Simulation summary

a-SiO2 with free OH (reconstructed) + 4.1 HCl nm⁻², recoil ejection of SiCl2 from the surface, SiCl2 launched as a whole with 32.21 eV along the outward normal, its Si having 2 bonds to surface O and lying 1.29 Å below the outermost atom, 1.45 nm² surface cell, T = 0 K, single trajectory by r²SCAN molecular dynamics (remark: a learned potential made the glass) → m(SiCl2) within the atomic spheres at t = 6.83 fs 0.00 Bohr magnetons, m(SiCl2) within the atomic spheres at t = 13.76 fs 0.00 Bohr magnetons, m(SiCl2) within the atomic spheres at t = 20.9 fs 0.00 Bohr magnetons, m(SiCl2) within the atomic spheres at t = 29.68 fs 0.53 Bohr magnetons, m(SiCl2) within the atomic spheres at t = 37.76 fs 0.68 Bohr magnetons, m(SiCl2) within the atomic spheres at t = 47.78 fs 0.76 Bohr magnetons